Simulation summary

According to HSE06, Ga2TeSe4 in I4/m has a formation energy of -0.51 eV per atom.
According to SOGGA, Cr substituting for Si in orthorhombic BeSiN2 in Pna21 (1 in 8) has a total spin moment per cell of 1.999 Bohr magnetons and a max. atomic spin moment m_s of 1.835 Bohr magnetons.
At the PBEsol level, Sc2SbSe in P-6m2 shows a volume of 22.5 Å³/atom.
According to MACE-MPA-0 (machine-learned potential), MgCu2SiTe2S2 in Pmn2_1 has a formation energy of -0.47 eV per atom.
At the GFN1-xTB (tight binding) level, Ga2Al3P5 in Cm shows a volume of 21.8 Å³/atom.
According to HSE06, neutral Vac_In (site 3 of 4) in In7NP6 in Imm2 (supercell size: 28 atoms) (remark: doubtful: the moment doesn't fit the electron count, so bands are partly filled on this k-mesh) has a calculated E_gap (HOMO-LUMO) of 0.000 eV, a total spin moment per cell of 2 Bohr magnetons and a max. atomic spin moment m_s of 0.841 Bohr magnetons.
According to r2SCAN, neutral Vac_Ge in Sc2GeSe in R-3m (supercell size: 28 atoms) has a density of states N(E) averaged over approximately E_F ± 0.4 eV of 0.274 states/eV per atom.
At the MACE-MPA-0 (machine-learned potential) level, AgInSn2 in P4/mmm shows an incompressibility of 42 GPa.
According to HSE06, Bi_Te (site 1 of 2) in SrCa5Te6 in C2/m (1-in-18 replacement) (remark: doubtful: a missing or small moment may come from starting with too little spin, or none) has a calculated largest energy gap near the Fermi level of 1.835 eV and a calculated E_gap (HOMO-LUMO) of 0.000 eV.
According to r2SCAN+rVV10, a nanosheet of SrInBF6 in P1 (1-layer) has an electron effective mass of 0.66 m₀.
At the HSEsol level, the (110) face of RuRhAl2 in Fm-3m (film 10.5 angstroms in thickness) shows a calculated band gap of 0.00 eV.
At the PBEsol level, the (001) face of NbNi3 in Pmmn (film 9.0 angstroms in thickness) shows an electron work function of 4.31 eV.
At the HSE06 level, Zr6N7Br in R3 (mid pair) shows a calculated largest energy gap near the Fermi level of 2.179 eV and a calculated E_gap (HOMO-LUMO) of 0.178 eV.
According to PET-OMat-S (machine-learned potential), the (110) surface of V2Sn in I4/mmm (9.1 Å film) has a specific surface energy of 1.30 J/m^2.
According to r2SCAN+rVV10, a nanosheet of CoSeS in P3m1 (3-layer) has a density of states N(E) averaged over approximately E_F ± 0.2 eV of 0.593 states/eV per atom.
According to HSE06, Mg2Rh in Cmcm (remark: doubtful: it includes the strain energy of another functional's geometry) has a formation energy of -0.50 eV per atom.
According to r2SCAN, Al4P3N in Pm-3m (remark: doubtful: the cell and its end members may not have kept one structure) has a ΔE_mix vs. Fm-3m AlN and Fm-3m AlP of 409.0 meV per atom.
At the MACE-MPA-0 (machine-learned potential) level, Ti2Ru3Ga in P-3m1 shows a formation energy of -0.71 eV per atom.
At the HISS level, the (010) surface of Y2Rh2Zn in Immm (11.6 Å film) shows a calculated band gap of 0.00 eV.
At the r2SCAN level, La_Sr in SrPd3Au2 in P6/mmm (1-in-6 replacement) shows a density of states N(E) averaged over approximately E_F ± 0.4 eV of 0.487 states/eV per atom.
According to r2SCAN, the (100) face of MoPd3 in I4/mmm (film 7.7 angstroms in thickness) has an electron work function of 4.92 eV.
According to r2SCAN, P substituting for V (site 1 of 3) in V5S8 in C2/m (20% P) has a lattice constant c of 8.063 Å and a mean dopant–neighbour distance over the 6 closest atoms of 2.482 Å.
At the optPBE-vdW level, NbS2 in P-6m2 shows a density of states N(E) averaged over approximately E_F ± 0.4 eV of 0.730 states/eV per atom.
At the mBEEF level, YAl2 in I41/amd shows a density of states N(E) averaged over approximately E_F ± 0.4 eV of 0.478 states/eV per atom.
According to r2SCAN+SOC, the (110) face of Zr2AuB2 in Cmmm (film 9.1 angstroms in thickness) (remark: doubtful: it includes the strain energy of another functional's geometry) has a specific surface energy of 2.59 J/m^2.
According to HSE06, In_Zn (site 1 of 5) in CdZn5SSe5 in P3m1 (1-in-15 replacement) has a calculated largest energy gap near the Fermi level of 1.598 eV and a calculated E_gap (HOMO-LUMO) of 0.000 eV.
According to r2SCAN, the (010) face of Ru5Rh in Cm (film 4.0 angstroms in thickness) has a density of states N(E) averaged over approximately E_F ± 0.2 eV of 1.488 states/eV per atom.
At the MACE-MPA-0 (machine-learned potential) level, YGaAl2 in P4/mmm shows a volume of 19.4 Å³/atom.
At the LDA level, the (100) surface of Ga5NAs4 in Imm2 (3.8 Å film) (remark: doubtful: it includes the strain energy of another functional's geometry) shows a specific surface energy of 0.67 J/m^2.
According to r2SCAN, Co2PdNi4 in R-3m has a total magnetic moment per atom of 1.00 μB/atom.
According to HSE06, the (11-20) face of ScMoC2 in P6_3/mmc (film 6.2 angstroms in thickness) has an electron work function of 3.67 eV.
At the r2SCAN level, a neutral O interstitial in KYO2 in P63/mmc (32-atom cell) shows a calculated largest energy gap near the Fermi level of 4.385 eV and a calculated E_gap (HOMO-LUMO) of 4.385 eV.